Simulation summary

Within HISS, BaPtWO₆ [P312] is found to have a calculated minimum vertical band gap of 4.121 eV.
MgLu₂TiO₆ [R-3] was studied in DD-RSH-CAM+SOC, where its calculated minimum vertical band gap equals 6.668 eV.